Simulation summary

Crystal  Space group  System  Method  Remark  Transverse Lorentz-force magnetoresistance Δρ/ρ (mean over three axes, B × MFP = 100 T nm) [%]  Transverse Lorentz-force magnetoresistance Δρ/ρ (mean over three axes, B × MFP = 1000 T nm) [%]  Relative resistivity change from orbital motion in a longitudinal magnetic field, averaged over three axes at Bℓ = 100 T nm [%]  Relative resistivity change from orbital motion in a longitudinal magnetic field, averaged over three axes at Bℓ = 1000 T nm [%]
LiPtIn<sub>2</sub>  #225  r2SCAN structure  PBEsol + Boltzmann transport with a constant mean free path  not checked against measurements  1.1  28  1.0  21
BaCd<sub>11</sub>  #141  r2SCAN structure  r²SCAN+SOC + Boltzmann transport with a constant mean free path  not checked against measurements  4.5  74  2.4  24
kingstonite (Rh<sub>3</sub>S<sub>4</sub>)  #12  r2SCAN structure, axes c < a < b  LAK + Boltzmann transport with a constant mean free path  not checked against measurements  0.80  28  0.44  19
LaBi  #225  r2SCAN structure  r²SCAN + Boltzmann transport with a constant mean free path  not checked against measurements; without dispersion, so weakly bound layers or chains may lie too far apart; its Fermi surface is small, so slight doping could change this greatly  7.2  250  0.68  3.1
K<sub>4</sub>Au<sub>7</sub>Ge<sub>2</sub>  #166  r2SCAN structure  r²SCAN+SOC + Boltzmann transport with a constant mean free path  not checked against measurements  1.3  34  0.85  28
Y5Si3C  P63/mcm  r2SCAN structure  PBEsol + Boltzmann transport with a constant mean free path  not checked against measurements  2.8  48  1.3  19
rock-salt PdH  -  r2SCAN structure  r²SCAN+SOC + Boltzmann transport with a constant mean free path  not checked against measurements; the lattice has imaginary phonons at 295 K in one or more functionals  0.036  2.9  0.091  8.1
Ni<sub>13</sub>Ga<sub>9</sub>  #12  r2SCAN structure, axes b < c < a  r²SCAN+SOC + Boltzmann transport with a constant mean free path  not checked against measurements  2.7  63  1.4  24
beta-LiSn  -  r2SCAN structure  r²SCAN+SOC + Boltzmann transport with a constant mean free path  not checked against measurements  3.7  91  2.0  33
ZrCuSn  #62  r2SCAN structure, axes b < a < c  r²SCAN+SOC + Boltzmann transport with a constant mean free path  not checked against measurements  2.0  44  0.69  17
YPd<sub>2</sub>Si  #62  r2SCAN structure, axes c < b < a  LAK + Boltzmann transport with a constant mean free path  not checked against measurements  2.4  65  1.0  18
rock-salt ZrP  -  r2SCAN structure  HSE06 + Boltzmann transport with a constant mean free path  not checked against measurements  0.41  12  0.13  2.6
Nb<sub>3</sub>B<sub>4</sub>  #71  r2SCAN structure, axes a < b < c  LAK + Boltzmann transport with a constant mean free path  not checked against measurements  1.8  39  0.99  19
YNiB<sub>4</sub>  #139  r2SCAN structure  HSE06 + Boltzmann transport with a constant mean free path  not checked against measurements  2.6  50  1.1  22
TaRhGe  #62  r2SCAN structure, axes b < a < c  LAK + Boltzmann transport with a constant mean free path  not checked against measurements  3.3  140  1.1  22
rock-salt LaTe  -  r2SCAN structure  LAK + Boltzmann transport with a constant mean free path  not checked against measurements; without dispersion, so weakly bound layers or chains may lie too far apart  0.64  11  0.42  2.9